Simulation summary

Ta2MoO8 in Cmm2, at 15 GPa; GLLB-SC (remark: doubtful); me* 0.68 m_e